Calculated properties

Crystal & System & Method & Theoretical E$_{gap}$ [eV] \\
\hline
GaSe (gallium selenide) & freestanding sheet, two layers, turned 180°, Se over Ga & LDA & 1.4 \\